Q: What does DFT (PBE) give for ordered In0.5Ga0.5Sb (P3m1)?
A: The volume is 33.3 Å³/atom.

Task: estimate the DFT (r2SCAN) result for Al2Ru6Nb3Ti (P-3m1) (remark: doubtful).
Answer: density of states within about 0.4 eV of the Fermi level 0.271 states/eV per atom

Task: estimate the DFT (r2SCAN) result for Au3AsS3 (R3m).
Answer: lowest optical phonon at the zone centre (negative if imaginary) -80.85 cm⁻¹

Task: estimate the rigid-ion Morse (force field) result for AlScMgO4 (R3m) (+1.6% strain applied along the [11-20] axis).
Answer: volume 10.8 Å³/atom

Q: What does DFT (PBEsol) give for WNb3C2 (Cm)?
A: The volume is 13.4 Å³/atom.

Q: What does PBE+D3(BJ) give for Se (P3121)?
A: The hole mass (harmonic mean over directions) is 0.238 m_e.
In the lab, it shows a hole mass of 1.4 m_e (trigonal, density-of-states).

Q: What does DFT (r2SCAN) give for ZrSnO3 (R3m) (under biaxial strain of -1% in the (0001) plane)?
A: The static dielectric constant is 22.4.

Task: estimate the DFT (r2SCAN) result for Co3RuGe2Si2 (Cm) (under biaxial strain of -3% in the (001) plane).
Answer: volume 12.5 Å³/atom